1. ZrNi3Ge2(10-10) [No. 194], 3.4 Å film: HSE06 hybrid DFT work function φ 4.50 eV
2. Hf5Co4Zn(110) [No. 123], 4.4 Å film: r2SCAN meta-GGA (remark: doubtful) work function φ 3.96 eV
3. Nb5Te4(110) [No. 87], 14.5 Å film: r2SCAN meta-GGA work function φ 3.85 eV
4. YIrSi3(100) [No. 107], 8.3 Å film: HSE06 hybrid DFT (remark: doubtful) work function φ 4.30 eV
5. TaPt2Ni(100) [No. 59], 11.0 Å film: r2SCAN+rVV10 work function φ 5.08 eV
6. EuGa2Al2(100) [No. 139], 4.2 Å film: PBEsol+SOC work function φ 4.09 eV
7. ThPt2B2C [I4/mmm], (100) surface, 3.8 Å film: HSE06 hybrid DFT work function φ 4.36 eV
8. HfNb4N5(100) [No. 87], 14.1 Å film: rev-vdW-DF2 work function φ 3.57 eV